DFT results

## Na2Au8InAl7 (C2)
r²SCAN results
calculated band gap: 0.0 eV

## MnFeAl2 (P4/mmm)
r²SCAN results
calculated band gap: 0.0 eV